| Formula | Symmetry | System | Method | Calculated minimum direct band gap [eV] |
|---|---|---|---|---|
| Ga2Al5As7 | C2 | +3% biaxial strain in the (100) plane | GGA-PBEsol | 0.996 |